{"formula": "trigonal Al2C3N3Ti8", "sg": "P3m1, No. 156", "case": "Nb dopant on a Ti site (site 4 of 8), doped with 12.5% niobium", "xc": "LDA", "density of electronic states g(E) within roughly 0.4 eV on either side of the Fermi level [states/eV per atom]": 0.362}
{"formula": "NaBa3Ta2O9", "sg": "P-3m1", "xc": "HISS", "density of electronic states g(E) within roughly 0.4 eV on either side of the Fermi level [states/eV per atom]": 0.490}
{"formula": "tetragonal Cu6PdPt", "sg": "P4/mmm, No. 123", "case": "neutral Pd-on-Pt antisite, 32-atom simulation cell", "xc": "PBEsol", "density of electronic states g(E) within roughly 0.4 eV on either side of the Fermi level [states/eV per atom]": 0.424}
{"formula": "monoclinic ordered In0.5Al0.5P0.5Sb0.5", "sg": "P21/m, No. 11", "case": "neutral In-on-Al antisite, 32-atom simulation cell", "xc": "HSE06", "density of electronic states g(E) within roughly 0.4 eV on either side of the Fermi level [states/eV per atom]": 0.227}
{"formula": "orthorhombic CSi4", "sg": "Imm2, No. 44", "case": "neutral interstitial Cu atom, 30-atom simulation cell", "xc": "GFN1-xTB (tight binding)", "density of electronic states g(E) within roughly 0.4 eV on either side of the Fermi level [states/eV per atom]": 0.131}
{"formula": "ZnGaSnSb3", "sg": "Imm2", "case": "neutral Sb vacancy (next to 2 Sn and 2 Zn), 30-atom cell", "xc": "MS-B86bl", "density of electronic states g(E) within roughly 0.4 eV on either side of the Fermi level [states/eV per atom]": 0.198}
{"formula": "orthorhombic Al11Ti5", "sg": "Pmm2, No. 25", "xc": "LDA", "density of electronic states g(E) within roughly 0.4 eV on either side of the Fermi level [states/eV per atom]": 0.707}
{"formula": "tetragonal Au4ScZn3", "sg": "P4/mmm, No. 123", "xc": "TM", "density of electronic states g(E) within roughly 0.4 eV on either side of the Fermi level [states/eV per atom]": 0.361}
{"formula": "tetragonal AlHfPd6", "sg": "P4/mmm, No. 123", "xc": "PBEsol", "density of electronic states g(E) within roughly 0.4 eV on either side of the Fermi level [states/eV per atom]": 0.467}
{"formula": "rhombohedral Re3S4TaTe4", "sg": "R3m, No. 160", "case": "P dopant on a Te site (next to 3 Re), site fraction 1/16", "xc": "PBEsol", "density of electronic states g(E) within roughly 0.4 eV on either side of the Fermi level [states/eV per atom]": 0.399}
{"formula": "hexagonal B6CrTa2", "sg": "P6/mmm, No. 191", "xc": "r²SCAN", "density of electronic states g(E) within roughly 0.4 eV on either side of the Fermi level [states/eV per atom]": 0.228, "spin polarization around the Fermi energy [%]": 3.77, "maximum site-projected spin moment [Bohr magnetons]": 2.649}
{"formula": "tetragonal Fe2NNiPt", "sg": "P4/mmm, No. 123", "xc": "r²SCAN", "density of electronic states g(E) within roughly 0.4 eV on either side of the Fermi level [states/eV per atom]": 0.584, "spin polarization around the Fermi energy [%]": -65.81, "maximum site-projected spin moment [Bohr magnetons]": 2.891}
{"formula": "trigonal HfMo3V8", "sg": "P3m1, No. 156", "case": "Ta dopant on a vanadium site (site 4 of 4), site fraction 1/24", "xc": "HSE06", "density of electronic states g(E) within roughly 0.4 eV on either side of the Fermi level [states/eV per atom]": 0.462}
{"formula": "tetragonal Al4AuGa2La", "sg": "P4/mmm, No. 123", "xc": "r²SCAN+SOC", "density of electronic states g(E) within roughly 0.4 eV on either side of the Fermi level [states/eV per atom]": 0.228}
{"formula": "trigonal MoS3SeTa", "sg": "P3m1, No. 156", "case": "Sb dopant on a Se site (next to 3 Ta), site fraction 1/6", "xc": "r²SCAN+D3(BJ)", "density of electronic states g(E) within roughly 0.4 eV on either side of the Fermi level [states/eV per atom]": 0.347}
{"formula": "orthorhombic CsTe5TiU", "sg": "Pmma, No. 51", "case": "neutral Te monovacancy (4-fold site), 32-atom simulation cell", "xc": "r²SCAN", "density of electronic states g(E) within roughly 0.4 eV on either side of the Fermi level [states/eV per atom]": 0.398, "spin polarization around the Fermi energy [%]": 51.18, "net spin magnetic moment per cell [Bohr magnetons]": 9.647, "maximum site-projected spin moment [Bohr magnetons]": 2.186}
{"formula": "trigonal ordered NbWS3.5Te0.5", "sg": "P3m1, No. 156", "case": "neutral S-on-W antisite (site 2 of 2), 36-atom simulation cell", "xc": "LDA", "remark": "doubtful: the cells may differ in a second way, such as a distortion that only some of them made, so their differences needn't come from the stated change", "density of electronic states g(E) within roughly 0.4 eV on either side of the Fermi level [states/eV per atom]": 0.390}
{"formula": "monoclinic CMn2ScSi2Y", "sg": "Cm, No. 8", "case": "Cu dopant on a Mn site (site 1 of 2), site fraction 1/8", "xc": "HSEsol", "density of electronic states g(E) within roughly 0.4 eV on either side of the Fermi level [states/eV per atom]": 0.404, "spin polarization around the Fermi energy [%]": 11.98, "net spin magnetic moment per cell [Bohr magnetons]": 17.74, "maximum site-projected spin moment [Bohr magnetons]": 2.852}
{"formula": "hexagonal ordered Ba0.5Ca0.5Ni2Ge", "sg": "P-6m2, No. 187", "xc": "r²SCAN+rVV10", "density of electronic states g(E) within roughly 0.4 eV on either side of the Fermi level [states/eV per atom]": 0.597}
{"formula": "tetragonal FeRh2S4", "sg": "I41/amd, No. 141", "case": "In dopant on a Fe site, site fraction 1/4", "xc": "r²SCAN", "density of electronic states g(E) within roughly 0.4 eV on either side of the Fermi level [states/eV per atom]": 0.304, "spin polarization around the Fermi energy [%]": -87.43, "net spin magnetic moment per cell [Bohr magnetons]": 11, "maximum site-projected spin moment [Bohr magnetons]": 3.280}
{"formula": "β′-Mg9Si5", "case": "Al dopant on a Mg site (11-fold site), site fraction 1/18", "xc": "HSE06", "density of electronic states g(E) within roughly 0.4 eV on either side of the Fermi level [states/eV per atom]": 0.120}
{"formula": "Sc3In7", "sg": "P-1", "case": "Nb substituting for Sc (next to 10 In and 2 Sc), 1 in 9", "xc": "WC", "density of electronic states g(E) within roughly 0.4 eV on either side of the Fermi level [states/eV per atom]": 0.503}
{"formula": "tetragonal Nb5Se4", "sg": "I4/m, No. 87", "case": "Ni dopant on a Nb site (7-fold site), site fraction 1/15", "xc": "r²SCAN+rVV10", "density of electronic states g(E) within roughly 0.4 eV on either side of the Fermi level [states/eV per atom]": 0.470}
{"formula": "TiCo8", "sg": "I4/mmm", "case": "neutral Ti-on-Co antisite (next to 10 Co and 2 Ti), 27-atom cell", "xc": "PBEsol", "density of electronic states g(E) within roughly 0.4 eV on either side of the Fermi level [states/eV per atom]": 1.117, "spin polarization around the Fermi energy [%]": -47.06, "net spin magnetic moment per cell [Bohr magnetons]": 27.21, "maximum site-projected spin moment [Bohr magnetons]": 1.478}